First-principles data

formula; functional; ΔE (vs. P21/c phase) [meV per atom]
γ-NOTa; r²SCAN-L; 44.45